Computed values

Al2O3 on InGa3Zn2O8 (both amorphous), Al on Ga's site (charge 0; 2.1 Å into the amorphous InGa3Zn2O8 from the interface; nearest its centre are Al at 0.0 Å, O at 1.8 Å and O at 1.8 Å) in a stack by PBEsol on HSE06 geometries (remark: atoms' shifts narrowly missed their lab check; one small model of the interface) -> initial-state shift in the 2p binding energy of one aluminum atom caused by the defect centered 3.3 Å away 0.06 eV, initial-state shift in the 2p binding energy of one gallium atom caused by the defect centered 3.3 Å away -0.01 eV, initial-state shift in the 1s binding energy of one oxygen atom caused by the defect centered 3.3 Å away 0.02 eV, initial-state shift in the 2p binding energy of one zinc atom caused by the defect centered 3.3 Å away 0.01 eV, change in Ga 2p binding energy on introducing the defect (initial-state model, 2-atom average at 3.4 Å from the defect centre) 0.03 eV, initial-state shift in the 2p binding energy of one zinc atom caused by the defect centered 3.5 Å away -0.01 eV
Al2O3 on In3GaZn2O8 (both amorphous), O vacancy with added F (charge +1; 5.1 Å into the amorphous Al2O3 from the interface; nearest its centre are F at 0.0 Å, Al at 1.8 Å and Al at 2.0 Å) in a stack by PBEsol on HSE06 geometries (remark: atoms' shifts narrowly missed their lab check; one small model of the interface) -> initial-state shift in the 2p binding energy of one aluminum atom caused by the defect centered 1.8 Å away 0.72 eV, initial-state shift in the 2p binding energy of one aluminum atom caused by the defect centered 2.0 Å away 0.42 eV, initial-state shift in the 2p binding energy of one aluminum atom caused by the defect centered 2.5 Å away 0.60 eV, initial-state shift in the 1s binding energy of one oxygen atom caused by the defect centered 2.5 Å away 0.62 eV, initial-state shift in the 2p binding energy of one aluminum atom caused by the defect centered 2.6 Å away 0.46 eV, initial-state O 1s core-level shift (CLS) in binding energy due to the defect for a single atom at 2.6 Å from its centre (lower in value of 2 inequivalent sites there) 0.25 eV